Calculated properties

## SbS (P-3m1), neutral Sb-site vacancy (V_Sb) (site 1 of 3), Sb-rich environment, 36 atoms per supercell
r²SCAN+D3(BJ) results
defect formation enthalpy ΔHf: 1.03 eV

## La3Cu8Zn (P3m1), neutral Zn on the Cu site (Zn_Cu) (next to 6 Cu, 5 La and 1 Zn), vs. pure elements, 36 atoms/cell
r²SCAN+SOC results
remark: doubtful: it includes the strain energy of another functional's geometry
defect formation enthalpy ΔHf: -0.42 eV